Calculated properties

AuCu4In (F-43m), cadmium-for-indium substitution, 1 in every 4 substituted by DFT-PBEsol → density of states within about 0.4 eV of the Fermi energy 0.340 states/eV per atom
MnFe4Ge3 (Im-3m) by DFT-PBEsol → density of states within about 0.4 eV of the Fermi energy 0.605 states/eV per atom, degree of spin polarisation around EF 48.07 %, largest on-site spin moment 2.659 μB, magnetocrystalline anisotropy energy E_MCA (positive favors an easy axis) 0.000 meV per atom, MAE per unit volume (positive for easy-axis anisotropy) 0.000 MJ/m³, orbital magnetic moment of the most magnetic element 0.017 μB
Zr4InN3 (P63/mmc), neutral nitrogen monovacancy (site 1 of 2), 48 atoms/cell by r2SCAN+SOC → density of states within about 0.4 eV of the Fermi energy 0.320 states/eV per atom
Ta2WSe2Te4 (P3m1) by DFT-r2SCAN → density of states within about 0.4 eV of the Fermi energy 0.532 states/eV per atom